DFT results

InGaZnO4 in a low-density amorphous state at 5.24 g/cm³, O atom (bonded to 3 In and 1 Ga; 3.10 Å from the defect) at an O vacancy (charge +2; the missing O was bonded to 2 Ga and 1 Zn; nearest metals Zn at 2.3 Å, Ga at 2.5 Å, Ga at 2.7 Å, In at 3.3 Å and Ga at 3.8 Å) by LAK on r²SCAN geometries (remark: such values missed their lab check; a learned potential made the glass; includes a lasting rearrangement of the glass) → electric quadrupole coupling constant C_Q of the O-17 nucleus 3.20 MHz
NbC (space group Fm-3m, No. 225), Cu interstitial by r²SCAN (remark: not checked against measurements) → impurity formation energy of Cu with μ_Cu = E_bulk(Cu) 5.37 eV
diamond cubic Si, Os interstitial, charge 0, spin 1, about Td symmetry, nucleus: Os with 10 Si at 2.45 to 2.72 Å, part of the defect and with the most spin by r²SCAN on HSE06 geometries → atomic spin population (Voronoi partitioning) 0.745 electrons
the reaction Ti(CH3NCH2)(N(CH3)2)* → Ti(N(CH3)2)* + CH3NCH2* on Si-terminated C54-TiSi2(111) by rev-vdW-DF2 → length of the breaking Ti-N bond in the transition state 2.74 Å, absolute value of the transition-state imaginary frequency, frozen slab 46 cm^-1, net Bader charge of the adsorbate at the transition state -0.90 e, ΔZPE‡ (forward) 0.02 eV
gaseous ZnEt2(CO) by PBE0-D3(BJ) → magnitude of the dipole moment 0.33 D, HOMO level -6.45 eV, theoretical E_gap (HOMO-LUMO) 5.29 eV, E_ZPVE 353.0 kJ mol⁻¹, S⦵(298 K) 470 J/(mol K), strongest IR band position (harmonic) 3022 cm^-1
threefold-coordinated Si atom bonded to two N and one O, close to the Si4O5N2/Si(001) interface, 4.1 Å into the amorphous Si4O5N2 from interface 1, total charge 0, reaction: Si-H + H′2 → Si-H′ + HH′ by RPBE (remark: one path at one site in one model; not checked against measurements) → relative energy of the initial configuration (zero: neutral passivated defect alone + gaseous H2) 0.37 eV, TS energy vs. isolated neutral passivated site + H2(g) 2.24 eV, energy of the final state with respect to the neutral passivated site alone and a free H2 molecule -0.85 eV
antipolar Pbca-ZrO2 with 3.12% of the host cations replaced by aluminum and 3.12% by tantalum, fully relaxed, single Zr30AlTaO64 SQS by HSE06 on r²SCAN+rVV10 geometries (remark: not checked against measurements) → theoretical energy band gap (counting any defect levels) 5.14 eV
Ag(111) substrate with a pseudomorphic Ti coating by rev-vdW-DF2 (remark: the same calculation in r2SCAN+rVV10 missed its lab check on wetting) → energy change per atom on transferring metal from its unstrained bulk to monolayer 1 (negative when it wets) 0.72 eV, energy cost per atom of growing monolayer 2 from strain-free bulk metal -0.22 eV, energy cost per atom of growing monolayer 3 from strain-free bulk metal 0.07 eV, Δγ for the first monolayer, bulk-metal reference 1.58 J m⁻², binding energy per atom of the first monolayer relative to free atoms (positive = bound) 4.66 eV, subsurface burial energy of the first monolayer, per atom (negative if burial is favored) -0.59 eV